Computed values

We ran r²SCAN on CdSe$_{3}$Sn$_{3}$Te$_{3}$Zn$_{2}$ (#157) and found that its reciprocal of the direction-averaged inverse hole effective mass is 0.522 m₀.
When Ge$_{4}$SSe$_{3}$ (#6) (+1% uniaxial strain along [010]) is calculated with r²SCAN+rVV10, the reciprocal of the direction-averaged inverse hole effective mass is 1.281 m₀, the strain energy is 0.435 meV atom⁻¹ and the uniaxial stress (+ tensile, − compressive) is 0.574 GPa.
When FNb$_{2}$O$_{7}$Sb (#65) (+1.5% biaxial strain in the (001) plane) is calculated with GGA-PBEsol, the reciprocal of the direction-averaged inverse hole effective mass is 2.294 m₀, the strain energy is 8.422 meV atom⁻¹ and the mean in-plane stress (negative in compression) is 7.694 GPa.
When MgN$_{2}$Ti (#122) is calculated with DFT-LDA (remark: doubtful), the reciprocal of the direction-averaged inverse hole effective mass is 2.105 m₀.